Simulation summary

Compound & Space group & Case & Theory & Remark & Result \\
\hline
AlSb & F$\bar{4}$3m & cleavage along the (111) plane, complementary Al- and Sb-terminated surfaces, initial interplanar distance 2.67 Å at the cleavage plane & DFT (r2SCAN) & - & decohesion stress at 0.15 Å opening without atomic relaxation 6.68 GPa; decohesion stress at 0.3 Å opening without atomic relaxation 10.4 GPa; decohesion stress at 0.45 Å opening without atomic relaxation 12.3 GPa; decohesion stress at 0.6 Å opening without atomic relaxation 13.0 GPa; decohesion stress at 0.66 Å opening without atomic relaxation 13.1 GPa; decohesion stress at 0.8 Å opening without atomic relaxation 12.9 GPa \\
Fe & Im$\bar{3}$m & (100) cleavage with Sb replacing Fe atoms at the fracture plane, Γ_Sb = 3.22 nm⁻² (1 per 4 primitive 2D cells), cell charge q = 0, cleaved between atomic planes spaced by 1.39 Å & DFT (PBEsol) & - & decohesion stress at 2.2 Å opening without atomic relaxation 7.80 GPa \\
Ir & Fm-3m & cleavage through a sheet of Rh on Ir sites in the (111) plane, 3.91 Rh per nm² or 1 per 4 primitive cells of the plane, neutral cell, cut between atomic planes 2.22 Å apart & DFT (r2SCAN) & - & decohesion stress at 0.25 Å opening without atomic relaxation 36.6 GPa; decohesion stress at 0.45 Å opening without atomic relaxation 41.8 GPa; decohesion stress at 0.65 Å opening without atomic relaxation 38.3 GPa; decohesion stress at 0.9 Å opening without atomic relaxation 30.1 GPa; decohesion stress at 1.4 Å opening without atomic relaxation 15.1 GPa; decohesion stress at 2.2 Å opening without atomic relaxation 4.34 GPa \\
ZrO$_{2}$ & P2$_{1}$/c & cleavage along the (010) plane, monoclinic baddeleyite phase, a < b < c, β = 99°, cleaved between atomic layers 0.08 Å apart, both surfaces O-terminated & DFT (r2SCAN) & - & decohesion stress at 1.05 Å opening without atomic relaxation 31.2 GPa; decohesion stress at 1.4 Å opening without atomic relaxation 20.4 GPa; decohesion stress at 1.9 Å opening without atomic relaxation 9.91 GPa; decohesion stress at 2.6 Å opening without atomic relaxation 3.58 GPa; decohesion stress at 3.6 Å opening without atomic relaxation 0.86 GPa \\
CoSi$_{2}$ & Fm$\bar{3}$m & (111) cleavage with Fe replacing Co atoms at the fracture plane, fluorite (C1) structure, 2.05 Fe atoms/nm², i.e. 1 per 4 primitive cells of the cleavage plane, no net charge in the cell, fracture between atomic planes separated by 1.53 Å, both surfaces terminated by Si & DFT (r2SCAN) & - & decohesion stress at 0.25 Å opening without atomic relaxation 27.2 GPa; decohesion stress at 0.45 Å opening without atomic relaxation 30.6 GPa; decohesion stress at 0.65 Å opening without atomic relaxation 27.4 GPa; decohesion stress at 0.9 Å opening without atomic relaxation 21.2 GPa; decohesion stress at 1.4 Å opening without atomic relaxation 8.62 GPa; decohesion stress at 2.2 Å opening without atomic relaxation 2.09 GPa \\
TaN & P$\bar{6}$2m & cleavage along the (0001) plane, ε phase, cleaved through an atomic plane whose atoms are split between the two halves, N-terminated on one side and Ta+N-terminated on the other & DFT (r2SCAN) & r2SCAN probably overstates the clean faces' magnetism; this cut was chosen for its relaxed work, and a flat one may break fewer bonds & decohesion stress at 1.05 Å opening without atomic relaxation 39.9 GPa; decohesion stress at 1.4 Å opening without atomic relaxation 21.0 GPa; decohesion stress at 1.9 Å opening without atomic relaxation 12.1 GPa; decohesion stress at 2.6 Å opening without atomic relaxation 6.27 GPa; decohesion stress at 3.6 Å opening without atomic relaxation 1.95 GPa \\
WS$_{2}$ & P6$_{3}$/mmc & cleavage along the (0001) plane, polytype: 2H, plane spacing at the cut: 3.12 Å, termination: S on each face & r²SCAN+rVV10 & - & decohesion stress at 1.4 Å opening without atomic relaxation 1.28 GPa; decohesion stress at 1.9 Å opening without atomic relaxation 0.87 GPa; decohesion stress at 2.6 Å opening without atomic relaxation 0.53 GPa; decohesion stress at 3.6 Å opening without atomic relaxation 0.27 GPa \\
Cu & Fm-3m & cleavage through a sheet of interstitial He in the (100) plane, 3.92 He per nm² or 1 per 4 primitive cells of the plane, neutral cell, cut between atomic planes 1.79 Å apart & DFT (r2SCAN) & - & decohesion stress at 2.2 Å opening without atomic relaxation 3.11 GPa \\